Compound  Symmetry  System  expt.  Theory  Calculated energy band gap [eV]
cubic La₂O₃  -  -  La2O3 (C-form, Ia-3): optical gap 5.6 eV (film, onset of strong absorption, UV absorption edge)  DFT-LDA  3.32
N4 Pb1 Si2  No. 122  -  -  HSE06@PBE  1.94
Hf1 Mg2 O6 Zr1  No. 87  -  -  HSE06@PBE  3.65
Al2 Lu1 O6 Y1  No. 121  -  -  DFT (PBE)  3.84
Hf3 O8 Si1  No. 12  +2% (010) biaxial strain, out-of-plane dimension fixed  -  HSE06@PBE  4.43
As1 S3 Sb1  -  2D sheet  -  HSE06 hybrid DFT  1.29
Cs1 K1 Mg1 Se2  No. 115  -  -  HSE06@PBE  2.48
Ge2MoCrTe6  -  sheet, +2% biaxial strain in its plane  -  DFT (PBEsol)  0.27